DFT results

Crystal  Space group  System  Functional  Remark  Result
one chlorine atom introduced into the amorphous Ti<sub>42</sub>Si<sub>8</sub>N<sub>50</sub> structure  -  in one cell, at the most stable site, with nearby atoms Si 2.16, Ti 2.55, Ti 3.09 Å away, without zero-point energy  RPBE on rescaled r2SCAN geometries  not checked against measurements; the glass itself settled at a site, which makes this unsure; a site's energy may be too low, if the glass itself settled; a most stable site has a host atom moved to another place, and a lower one may have been missed; a learned potential made the glass  energy of solution per solute atom at the most favorable site with respect to gas-phase Cl<sub>2</sub> -1.40 eV
a-InGaZnO (In:Ga:Zn = 3:1:2)  -  O atom (bonded to 3 In and 1 Zn; 3.76 Å from the defect) at an O vacancy holding two H (charge +2; as one H on metal and a hydroxyl; the missing O was bonded to 2 In and 1 Ga; nearest metals In at 2.1 Å, In at 2.4 Å, Ga at 2.4 Å, Ga at 3.2 Å and Zn at 3.5 Å)  HSE06 on r2SCAN geometries  such values missed their lab check; a learned potential made the glass  C_Q (e²qQ/h) of ¹⁷O -1.45 MHz
C-type yttria  -  vacancy on the O sublattice adjacent to a N substitutional on O, charge-state-specific ground-state geometry  r²SCAN  its two charges lie on unlike sites or axes; not checked against measurements  transition level ε(+/0) measured from the VBM 2.76 eV; pressure coefficient of ε(+1/0) − E<sub>V</sub> -3 meV/GPa; pressure coefficient of the (+1/0) transition level relative to the conduction band, as depth below the CBM 31 meV/GPa
the gas-phase reaction SiH3(NEt2) → SiH(NEt2) + H2  -  -  r2SCAN-D4//PBE0-D3(BJ)  the same calculation in ωB97M-V missed its lab check  H<sub>TS</sub> − H<sub>reactants</sub> at 298 K, single step 233.5 kJ/mol
a-InGaZnO (In:Ga:Zn = 4:2:3)  -  O atom (bonded to 3 In and 1 Zn; 2.81 Å from the defect) at interstitial H (charge +1; as a hydroxyl; nearest metals Zn at 2.3 Å, In at 2.6 Å, In at 2.6 Å, Zn at 2.6 Å and In at 3.0 Å)  r²SCAN  such values missed their lab check; a learned potential made the glass; the structure isn't a minimum in HSE06; includes a lasting rearrangement of the glass  C_Q (e²qQ/h) of ¹⁷O 2.34 MHz; asymmetry parameter of the nuclear quadrupole interaction 0.18
silyl-transfer reaction Nb(CH<sub>3</sub>O)<sub>5</sub> + Si<sub>2</sub>H<sub>6</sub> → Nb(CH<sub>3</sub>O)<sub>4</sub>(SiH<sub>3</sub>) + SiH<sub>3</sub>OCH<sub>3</sub> in the gas phase  -  -  PBE0-D3(BJ)//ωB97X-D3(BJ)  not checked against measurements  enthalpy of reaction at 298 K 27.9 kJ/mol
overall ALD reaction RuO<sub>4</sub>(g) + 4 CH<sub>3</sub>OH(g) → Ru(s) + 4 HCHO(g) + 4 H<sub>2</sub>O(g)  -  -  optB88-vdW//rev-vdW-DF2  this method missed its lab check, putting depositions too far uphill  electronic contribution to the reaction energy -1.64 eV; Gibbs free energy of reaction at 200 °C and 1 bar partial pressure of each gas -4.11 eV; Gibbs free energy of reaction at 300 °C and 1 bar partial pressure of each gas -4.55 eV; Gibbs free energy of reaction at 400 °C and 1 bar partial pressure of each gas -4.98 eV
an O vacancy near the interface of HfO2/SiO2 on Si(001)  -  0.8 Å into the amorphous SiO2 from interface 3, the second interface of SiO2 with HfO2, total charge +1, reaction: H in the O vacancy → the vacancy + H on a nearby anion  r²SCAN  one path at one site in one model; the products have a lower arrangement; not checked against measurements  backward barrier 0.31 eV; energy of reaction (final minus initial state) 1.66 eV
a-InGaZnO (In:Ga:Zn = 1:2:1)  -  O atom (bonded to 1 Ga and 2 Zn; 3.89 Å from the defect) at interstitial H (charge -1; as a hydroxyl; nearest metals Ga at 2.3 Å, Zn at 2.3 Å, In at 2.6 Å, Ga at 2.8 Å and Ga at 3.0 Å)  r²SCAN  such values missed their lab check; a learned potential made the glass; it may ionize in a larger cell; metals trap two of the electrons, and in HSE06 such forms are almost never as stable as charge +1  C_Q (e²qQ/h) of ¹⁷O 5.32 MHz; asymmetry parameter of the nuclear quadrupole interaction 0.65
a-InGaZnO (In:Ga:Zn = 1:4:1)  -  Ga atom (bonded to 5 O; 3.44 Å from the defect) at interstitial H (charge -1; as H on metal; nearest metals Zn at 1.6 Å, Ga at 1.8 Å, Ga at 2.7 Å, Ga at 3.4 Å and Ga at 3.4 Å)  LAK on r2SCAN geometries  such values missed their lab check; a learned potential made the glass; usually not the lowest form at this charge  C_Q (e²qQ/h) of ⁷¹Ga 11.7 MHz
gas-phase reaction ZnMe(CF3) → ZnMe + CF3  -  -  ωB97M(2)//PBE0-D3(BJ)  the same calculation in ωB97M-V missed its lab check  bond strength as the dissociation enthalpy at T = 298 K 317.0 kJ/mol
surface reaction SiI<sub>2</sub>N(C(CH<sub>3</sub>)(NCH<sub>3</sub>))(CH<sub>3</sub>)(ads) → Me-amd(ads) + SiI<sub>2</sub>(ads) on δ-Ni<sub>2</sub>Si(100) (Ni termination, b < a < c)  -  Me-amd: N,N'-dimethylacetamidinate  optB88-vdW//rev-vdW-DF2  not checked against measurements; a bond is so stretched that an adsorbate may be little more than its pieces  energy change of the surface reaction, each species adsorbed on its own -0.43 eV
bare (-111) surface of monoclinic ZrO<sub>2</sub>  -  surface O atom (bonded to 3 Zr, and to Hf of the adsorbate; 0.5 Å below the adsorbate-free surface's top heavy atom) beside the adsorbed product of the step Hf(NEtMe)4 → Hf(NEtMe)3* + NEtMe*, surface coverage 0.75 nm⁻²  PBEsol ΔSCF on r2SCAN+rVV10 geometries  its lab check passed, but had no case like this; the product may have lower forms  O 1s core ionization energy (relative to the vacuum level of the surface with no adsorbate, calibrated using one experimental peak) 535.19 eV; O 1s binding energy shift relative to the substrate peak -0.14 eV
4H-silicon carbide  -  vacancy on the C sublattice adjacent to antisite Si on the C sublattice, 4H polytype, charge -1, spin 1/2, on the quasi-cubic site of C and the quasi-cubic site of C, about C1 symmetry, nucleus: Si with 4 C at 1.89 to 1.90 Å, 6.07 Å from the atom with the most spin  HSE06  the isotropic part lacks core polarization  Fermi-contact hyperfine coupling a for silicon-29 -23.2 MHz; ²⁹Si anisotropic hyperfine parameter b (with A∥ = a + 2b) -2.95 MHz
Al-decorated Σ3(111)/[1-10] coherent twin GB in fcc-Ir  -  substitutional solute on the Ir site, 1.3 atoms nm⁻²  PBEsol+SOC + Landauer transport  the same calculation in r2SCAN missed its lab check on pure metals' clean boundaries; may not be converged  solute-induced increase in specific grain boundary resistance 0.104 fΩ m²; area-normalized resistance 0.241 fΩ m²; 1 − T̄ (T̄ = mean electron transmission probability) 30.4 %; Landauer G/A 1.262 ×10¹⁵ S/m²
vacant O site in amorphous In–Zn oxide (In:Zn = 5:1)  -  -  HSE06  a learned potential made the glass; not checked against measurements; the RPA puts such levels lower in energy; leaves out sites that trap nothing; some of its traps are shallow in r2SCAN, and may ionise in a larger cell  standard deviation among sites of the thermodynamic charge transition level (+2/0) 0.51 eV; σ of ε(+2/0) over sites, after any downhill hop at each charge 0.41 eV; σ of ε(+2/0) over sites, both charges on the same site 0.44 eV
pristine NiAl(110)  -  C atom (bonded to 3 H and N; one of 3 alike) of intact adsorbed NMe3, surface coverage 1.08 nm⁻²  RPBE ΔSCF on r2SCAN+rVV10 geometries  its lab check passed, but had no case like this; the hole is probably overscreened in this small cell  C 1s XPS peak position on a Fermi-referenced binding-energy scale calibrated with one measured line 286.00 eV
a-InGaZnO (In:Ga:Zn = 1:3:2)  -  Ga atom (neighbours O at 1.84, 1.84 and 1.90 Å; H at 1.55 Å; nearest metal Ga at 2.81 Å; 1.55 Å from the defect) at an O vacancy holding one H (charge 0; as H on metal; the missing O was bonded to 3 Ga; nearest metals Ga at 1.7 Å, Ga at 2.0 Å, Ga at 2.1 Å, Ga at 3.4 Å and Ga at 3.6 Å)  HSE06 on r2SCAN geometries  not checked against measurements; a learned potential made the glass; this method's Ga and In couplings were 30 to 70% too small in two measured radicals; the isotropic part lacks core polarization; this form is never the stable one in HSE06  Ga-69 isotropic HFCC 344 MHz; smallest-magnitude principal component of the ⁶⁹Ga HFC tensor 328 MHz; principal value of A(⁶⁹Ga) with the second-largest magnitude 329 MHz; largest-magnitude principal value of the ⁶⁹Ga hyperfine tensor 376 MHz
amorphous ternary oxide containing indium and zinc in a mole ratio of 1 to 1  -  O atom (bonded to 4 In; 3.47 Å from the defect) at an O vacancy (charge 0; the missing O was bonded to 3 In; nearest metals In at 1.8 Å, In at 1.9 Å, In at 2.7 Å, Zn at 3.0 Å and Zn at 3.3 Å)  LAK on r2SCAN geometries  such values missed their lab check; a learned potential made the glass  C_Q (e²qQ/h) of ¹⁷O -1.88 MHz
interstitial Al in porous organosilicate glass (SiCOH) (methyl:Si ratio 2:3)  -  q = +1, cell-to-cell mean  DD-PBE0 on r2SCAN geometries  not checked against measurements; the glass is a bond-switching model; an electronic state is unsure  migration energy barrier to a distance of 10 Å, referenced to the lowest site 4.15 eV
beta-Si3N4  P63/m  N on Si's site, charge +2, spin 1/2, about Cs symmetry, nucleus: Si with 4 N at 1.72 to 1.73 Å, 1.72 Å from the atom with the most spin, the higher in isotropic coupling's size of 2 such  HSE06  the isotropic part lacks core polarization  ²⁹Si principal hyperfine coupling constant (smallest in magnitude) 31.4 MHz; middle principal silicon-29 HFC value by magnitude 32.1 MHz; largest-magnitude principal value of the ²⁹Si hyperfine tensor 33.3 MHz
TiClBr + Br⁺ dissociation channel of isolated TiClBr<sub>2</sub>⁺  -  -  ωB97M-V//ωB97X-D3(BJ)  not checked against measurements; unsure, as CCSD(T) disagrees  dissociation energy D_0 6.28 eV
a 3-atom Cu cluster on Ta(110)  -  unreacted with the surface  RPBE  the same calculation in r2SCAN+rVV10 missed its lab check  energy of the heaped or upright form less the flat-lying form 1.57 eV
hydroxylated (101) surface of α-cristobalite SiO<sub>2</sub>, 4.9 OH nm⁻², all single silanols  -  reaction O-H* + SiH(NMe2)3 → O-SiH(NMe2)2* + HNMe2 (first ligand exchange), surface supercell of 1.63 nm²  r2SCAN+rVV10  this method missed its lab check on barriers  barrier height referenced to the adsorbed state 0.43 eV; energy of the transition state above the separated reactants -0.54 eV; energy barrier of the reverse surface reaction, from adsorbed products 0.98 eV; overall barrier height, largest energy difference between any state and a later, higher one, counting desorption 0.43 eV
the reaction SiFI* → SiI* + F* on Si-terminated CoSi2(111)  -  -  RPBE//rev-vdW-DF2  not checked against measurements  energy change of the surface reaction, each species adsorbed on its own -0.04 eV
an isolated pair of neutral Kr and I atoms  -  lowest electronic state found, spin-unrestricted  scalar-relativistic r2SCAN  -  number of spin-up minus spin-down electrons with the atoms 2.2 Å apart 1; number of spin-up minus spin-down electrons with the atoms 2.4 Å apart 1; number of spin-up minus spin-down electrons with the atoms 2.6 Å apart 1; number of spin-up minus spin-down electrons with the atoms 2.8 Å apart 1; number of spin-up minus spin-down electrons with the atoms 3 Å apart 1; number of spin-up minus spin-down electrons with the atoms 3.25 Å apart 1
transition state of the gas-phase abstraction Ru(CH2CHCHCH2)(PhEt) + OH → Ru(cyclo[C(CH2CH2)CHCHCHCHCH])(CH2CHCHCH2) + H2O  -  doublet path; PhEt: ethylbenzene  ωB97X-D3(BJ)  -  unsigned imaginary frequency ν<sub>i</sub> 1213 cm⁻¹; Hirshfeld charge of the first reactant fragment 0.16 e; excess of spin-up over spin-down electrons on the first reactant's atoms 0.41
a 3-atom Nb cluster on monolayer WSe2  -  lowest form found, unreacted with the surface  rev-vdW-DF2  the same calculation in r2SCAN+rVV10 missed its lab check; the program warned about an electronic state; a cluster changed between flat and heaped in this method  per-atom atomization energy of the supported cluster, to free atoms and the bare surface 4.10 eV
gas-phase oxidative addition Ir(C2H4)Cp + NH3 → IrH(C2H4)(NH2)Cp  -  -  CCSD(T)//ωB97X-D3(BJ)  the same calculation in ωB97M-V missed its lab check on activation energies; its basis overbinds saddles with such heavy atoms, so the barrier is probably too low  enthalpy barrier at 298 K with respect to the free reactants on the singlet potential energy surface -13.2 kJ/mol
*C<sub>2</sub>H<sub>2</sub> → *CHC + *H on Al<sub>3</sub>Ta(110) (Al-terminated)  -  -  harmonic transition-state theory on optB88-vdW//rev-vdW-DF2  the same calculation in rev-vdW-DF2 missed its lab check on barriers  log10(k<sub>f</sub>/s⁻¹) at 200 °C 1.2; log10(k<sub>f</sub>/s⁻¹) at 300 °C 3.4; log10(k<sub>f</sub>/s⁻¹) at 400 °C 4.9; log10(k<sub>rev</sub>/s⁻¹) at 300 °C, per site at unit coverages 7.2; log₁₀ of the surface reaction probability per collision from the gas phase at 300 °C 0.0
grain-boundary self-diffusion of Au along the Σ5 (310)[001] STGB in fcc Au  -  -  r²SCAN  this method missed its lab check  activation energy for diffusion along [001] (including any defect formation energy) 0.43 eV
CH<sub>2</sub>C(O)CHC(CH)O(ads) → CH<sub>2</sub>C(O)CHC(C)O(ads) + H(ads) on the Mo(321) surface  -  -  rev-vdW-DF2  not checked against measurements  energy change of the surface reaction, each species adsorbed on its own -0.62 eV